compound; system; method; remark; core-level In 3d binding-energy shift (relative to its element's mean in the defect-free film) [eV]
low-density amorphous InGaZnO4 (4.75 g/cm³); "In atom (with a share of the trapped electrons; neighbours O at 2.14, 2.16 and 2.19 Å; nearest metal Zn at 2.57 Å; 2.28 Å from the defect) at an O vacancy (charge 0; the missing O was bonded to 1 In, 1 Ga and 2 Zn; nearest metals Zn at 2.1 Å, Ga at 2.2 Å, In at 2.3 Å, Zn at 2.4 Å and Zn at 3.0 Å)"; r2SCAN ΔSCF; "not checked against measurements; a learned potential made the glass"; -0.60